{"compound": "trigonal Si2CGe", "space_group": "P3m1", "method": "GGA-PBE", "V/N [Å³/atom]": 16}
{"compound": "HfSnS2Se2", "space_group": "Pm", "method": "PBE+D3(BJ)", "cell parameter a [Å]": 5.985, "lattice parameter b [Å]": 3.667, "cell length c [Å]": 6.542, "D_calc [g/cm3]": 6.006, "average nearest-neighbor distance [Å]": 2.579, "β (conventional cell) [deg]": 90.90}
{"compound": "Li2NbBiO6", "space_group": "R3", "system": "W substituting for Bi, 1 in 4", "method": "GGA-PBE", "remark": "doubtful", "calculated largest energy gap near the Fermi level [eV]": 1.547}
{"compound": "GeSi6", "space_group": "Cm", "system": "Sb substituting for Ge (site 2 of 2), 1 in 6", "method": "AM05", "remark": "doubtful: it includes the strain energy of another functional's geometry", "substitutional energy [eV]": 1.1}